Calculated properties

According to DFT-PBE, the Mo-Rh compound MoRh (#166) (+1% (0001) biaxial strain) has a lowest optical phonon at the zone centre (negative if imaginary) of 103.0 cm⁻¹.
At the GFN1-xTB (tight binding) level, NbPtSe4 (P2/m) (at 6 GPa) (remark: doubtful: it relaxed to a cell whose proportions differ from the given one's by over 8%) shows a density of states within about 0.2 eV of the Fermi level of 1.044 states/eV per atom.
At the DFT (LDA) level, ordered NiP0.5As0.5 (#38) (uniaxial strain ε = +4.5% along [010]) shows a density of states within about 0.4 eV of the Fermi level of 0.570 states/eV per atom.
At the DFT-PBE level, CsCl-type NiMn (under 16 GPa pressure) shows a net moment of 2.1 μB/atom.
According to DFT (r2SCAN), Sr4Nb2O9 (P-3m1) (on the lattice of Ba4Nb2O9) has a mean distance to the nearest neighbour of 2.154 Å and a mean distance from the Sr site to its first shell of neighbours of 2.832 Å.
According to DFT-PBE, Pb2SSe (R-3m) has a volume of 28 Å³/atom.
At the PET-OMat-S (machine-learned potential) level, PtPdSi2 (P21) shows a bulk modulus of 158 GPa.
At the DFT (LDA) level, the V-Ni-Cu compound VNiCu (#44) (uniaxial strain ε = -1.5% along [001]) shows a mean Fermi velocity of 3.737 10⁵ m/s, an energy relative to the unstrained cell of 2.353 meV/atom and a uniaxial stress, positive in tension of -4.757 GPa.